{"compound": "an isolated pair of neutral Y and Xe atoms", "system": "lowest electronic state found, the interaction energy over the bare nuclei's repulsion", "method": "scalar-relativistic r2SCAN", "remark": "not checked against measurements", "screening function of the repulsive pair potential at 2.4 Å": 0.000190, "screening function of the repulsive pair potential at 2.6 Å": 0.000103, "screening function of the repulsive pair potential at 2.8 Å": 5.58e-05, "screening function of the repulsive pair potential at 3 Å": 3.07e-05, "screening function of the repulsive pair potential at 3.25 Å": 1.48e-05, "screening function of the repulsive pair potential at 3.5 Å": 6.91e-06}
{"compound": "P–Bi pair (neutral atoms, isolated)", "system": "lowest electronic state found, the interaction energy over the bare nuclei's repulsion", "method": "scalar-relativistic r2SCAN", "remark": "not checked against measurements; lacks spin-orbit coupling, which matters here", "screening function of the repulsive pair potential at 1 Å": 0.00863, "screening function of the repulsive pair potential at 1.1 Å": 0.00625, "screening function of the repulsive pair potential at 1.2 Å": 0.00454, "screening function of the repulsive pair potential at 1.3 Å": 0.00326, "screening function of the repulsive pair potential at 1.4 Å": 0.00229, "screening function of the repulsive pair potential at 1.5 Å": 0.00153}
{"compound": "Ti–Sr pair (neutral atoms, isolated)", "system": "lowest electronic state found, the interaction energy over the bare nuclei's repulsion", "method": "scalar-relativistic r2SCAN", "remark": "not checked against measurements; r2SCAN's free Ti atom has a configuration that isn't the lowest in CCSD(T)", "screening function of the repulsive pair potential at 0.9 Å": 0.0149, "screening function of the repulsive pair potential at 1 Å": 0.0107, "screening function of the repulsive pair potential at 1.1 Å": 0.00774, "screening function of the repulsive pair potential at 1.2 Å": 0.00557, "screening function of the repulsive pair potential at 1.3 Å": 0.00401, "screening function of the repulsive pair potential at 1.4 Å": 0.00288}
{"compound": "Ag–Os pair (neutral atoms, isolated)", "system": "lowest electronic state found, the interaction energy over the bare nuclei's repulsion", "method": "scalar-relativistic r2SCAN", "remark": "not checked against measurements", "screening function of the repulsive pair potential at 0.9 Å": 0.00740, "screening function of the repulsive pair potential at 1 Å": 0.00502}
{"compound": "O–Pd pair (neutral atoms, isolated)", "system": "lowest electronic state found, the interaction energy over the bare nuclei's repulsion", "method": "scalar-relativistic r2SCAN", "remark": "not checked against measurements", "screening function of the repulsive pair potential at 1.1 Å": 0.00497, "screening function of the repulsive pair potential at 1.2 Å": 0.00281, "screening function of the repulsive pair potential at 1.3 Å": 0.00132, "screening function of the repulsive pair potential at 1.4 Å": 0.000321, "screening function of the repulsive pair potential at 1.5 Å": -0.000331, "screening function of the repulsive pair potential at 1.6 Å": -0.000733}
{"compound": "Kr–Nb pair (neutral atoms, isolated)", "system": "lowest electronic state found, the interaction energy over the bare nuclei's repulsion", "method": "scalar-relativistic r2SCAN", "remark": "not checked against measurements", "screening function of the repulsive pair potential at 1.3 Å": 0.00367, "screening function of the repulsive pair potential at 1.4 Å": 0.00270, "screening function of the repulsive pair potential at 1.5 Å": 0.00198, "screening function of the repulsive pair potential at 1.6 Å": 0.00144, "screening function of the repulsive pair potential at 1.8 Å": 0.000739, "screening function of the repulsive pair potential at 2 Å": 0.000352}
{"compound": "Be–Pt pair (neutral atoms, isolated)", "system": "lowest electronic state found, the interaction energy over the bare nuclei's repulsion", "method": "scalar-relativistic r2SCAN", "remark": "not checked against measurements; lacks spin-orbit coupling, which matters here", "screening function of the repulsive pair potential at 1.3 Å": 0.00137, "screening function of the repulsive pair potential at 1.4 Å": 0.000314, "screening function of the repulsive pair potential at 1.5 Å": -0.000436, "screening function of the repulsive pair potential at 1.6 Å": -0.000952}
{"compound": "Kr–Pb pair (neutral atoms, isolated)", "system": "lowest electronic state found, the interaction energy over the bare nuclei's repulsion", "method": "scalar-relativistic r2SCAN", "remark": "not checked against measurements; lacks spin-orbit coupling, which matters here", "screening function of the repulsive pair potential at 1.8 Å": 0.000566, "screening function of the repulsive pair potential at 2 Å": 0.000306, "screening function of the repulsive pair potential at 2.2 Å": 0.000158, "screening function of the repulsive pair potential at 2.4 Å": 7.61e-05, "screening function of the repulsive pair potential at 2.6 Å": 3.17e-05, "screening function of the repulsive pair potential at 2.8 Å": 8.86e-06}
{"compound": "Nb–Pt pair (neutral atoms, isolated)", "system": "lowest electronic state found, the interaction energy over the bare nuclei's repulsion", "method": "scalar-relativistic r2SCAN", "remark": "not checked against measurements; lacks spin-orbit coupling, which matters here", "screening function of the repulsive pair potential at 1.8 Å": -3.03e-05, "screening function of the repulsive pair potential at 2 Å": -0.000173}
{"compound": "Be–Sc pair (neutral atoms, isolated)", "system": "lowest electronic state found, the interaction energy over the bare nuclei's repulsion", "method": "scalar-relativistic r2SCAN", "remark": "not checked against measurements", "screening function of the repulsive pair potential at 0.07 Å": 0.621, "screening function of the repulsive pair potential at 0.1 Å": 0.525, "screening function of the repulsive pair potential at 0.125 Å": 0.463, "screening function of the repulsive pair potential at 0.15 Å": 0.412, "screening function of the repulsive pair potential at 0.2 Å": 0.333, "screening function of the repulsive pair potential at 0.25 Å": 0.267}
{"compound": "isolated neutral Ge–Ge atom pair", "system": "lowest electronic state found, the interaction energy over the bare nuclei's repulsion", "method": "scalar-relativistic r2SCAN", "remark": "not checked against measurements", "screening function of the repulsive pair potential at 0.6 Å": 0.0366, "screening function of the repulsive pair potential at 0.7 Å": 0.0251, "screening function of the repulsive pair potential at 0.8 Å": 0.0161, "screening function of the repulsive pair potential at 0.9 Å": 0.0104, "screening function of the repulsive pair potential at 1 Å": 0.00692, "screening function of the repulsive pair potential at 1.1 Å": 0.00467}
{"compound": "Se–Cs pair (neutral atoms, isolated)", "system": "lowest electronic state found, the interaction energy over the bare nuclei's repulsion", "method": "scalar-relativistic r2SCAN", "remark": "not checked against measurements", "screening function of the repulsive pair potential at 2.2 Å": 2.29e-05, "screening function of the repulsive pair potential at 2.4 Å": -0.000126, "screening function of the repulsive pair potential at 2.6 Å": -0.000215}